Calculated properties

Formula; Symmetry; Method; Volume [A^3/atom]
CaLaNi2Pb2; P-3m1; HISS; 22.7